With rev-vdW-DF2, we obtain for the bond scission of adsorbed CH3C(C)C(C)CHCHCC that gives CH2C(C)C(C)CHCHCC* and H* on ruthenium (0001) (remark: this method missed its lab check) an activation barrier from the adsorbed reactant of 0.79 eV. Calculations on the bond scission of adsorbed C2H5 that gives C2H4* and H* on molybdenum (321) with rev-vdW-DF2 (remark: this method missed its lab check) yield an activation barrier from the adsorbed reactant of 0.19 eV. With rev-vdW-DF2, we obtain for the reaction Ir(acac)(CO)2* → Ir(CH3C(O)CC(CH3)O)(CO)2* + H* on Ir(111) precovered with 1.2 acac per nm² (1.61 nm² cell, acac: acetylacetonate) (remark: this method missed its lab check on clean surfaces' barriers) an activation barrier from the adsorbed reactant of 0.81 eV, an energy of the transition state relative to the gas-phase reactant of -1.94 eV and an energy of the transition state less that on the clean surface, both relative to the gas of 0.03 eV. Calculations on the elementary step HCN* → CN* + H* at the Al/Co-terminated (110) surface of CoAl with rev-vdW-DF2 (remark: this method missed its lab check) yield an activation barrier from the adsorbed reactant of 0.97 eV and an energy of the transition state relative to the gas-phase reactant of -1.32 eV. With r2SCAN+rVV10//rev-vdW-DF2, we obtain for the bond scission of adsorbed PF2O that gives PFO* and F* on rhodium (211) (remark: the same calculation in rev-vdW-DF2 missed its lab check; the slab's lower magnetic state isn't used) an activation barrier from the adsorbed reactant of 0.86 eV. Calculations on the reaction CH2N* → CH2* + N* on Si/Ti-terminated C54-TiSi2(131) (axes a < b < c) with r2SCAN+rVV10//rev-vdW-DF2 (remark: the same calculation in rev-vdW-DF2 missed its lab check) yield an activation barrier from the adsorbed reactant of 1.50 eV.